Calculated properties

According to PBEsol+D3, wurtzite CdS [P63mc] (+4.5% biaxial strain in the (0001) plane) has a ΔE vs. the undeformed cell of 26.95 meV per atom and a ⟨σ∥⟩ (tension positive) of 3.834 GPa.
At the r2SCAN+rVV10 level, CoPdGe4 [R-3m, rhombohedral] (-2% biaxial strain parallel to (0001)) (remark: doubtful) shows a ΔE vs. the undeformed cell of 0.886 meV per atom.
At the DFT-PBEsol level, InAl3Ga2N6 [Cm] (+3% biaxial strain in the (001) plane, other dimensions held) shows a ΔE vs. the undeformed cell of 27.61 meV per atom and a ⟨σ∥⟩ (tension positive) of 12.03 GPa.
At the DFT-r2SCAN level, GeSi2 [I-4m2] (-3% biaxial strain in the (001) plane, other dimensions held) shows a ΔE vs. the undeformed cell of 27.09 meV per atom and a ⟨σ∥⟩ (tension positive) of -7.283 GPa.